Calculated properties

Al2O3 on the In-terminated InP(001) surface, P atom (bonded to 1 P at 2.36 Å and 3 In at 2.46 to 2.57 Å; bonded to the added P; 2.2 Å into the InP from the interface) at P on In's site (charge 0; 0.4 Å into the InP from the interface) in a stack by r2SCAN ΔSCF on HSE06 geometries (remark: atoms' shifts narrowly missed their lab check; one small model of the interface; this charge may be bound only by the small cell) => ΔBE (P 2p, same atom, with defect minus without) 0.10 eV
zinc-blende GaP in F-43m, Pd on Ga's site, charge -3, atom: P with 3 Ga at 2.30 Å and 1 Pd at 2.31 Å, 2.3 Å from the defect by r2SCAN ΔSCF (remark: such values missed their lab check, which had only other elements; one k-point can split like atoms by about 0.3 eV) => P 2p core-level binding energy shift from the defect-free crystal -1.35 eV, initial-state P 2p binding-energy shift with respect to the pristine crystal -1.34 eV, screening contribution to the P 2p binding-energy shift with respect to the pristine crystal -0.01 eV
InP, Bi(In), charge 0, atom: P with 3 In at 2.54 to 2.55 Å and 1 Bi at 2.75 Å, 2.7 Å from the defect by r2SCAN ΔSCF (remark: such values missed their lab check, which had only other elements; one k-point can split like atoms by about 0.3 eV) => P 2p core-level binding energy shift from the defect-free crystal -0.27 eV, initial-state P 2p binding-energy shift with respect to the pristine crystal -0.09 eV, screening contribution to the P 2p binding-energy shift with respect to the pristine crystal -0.18 eV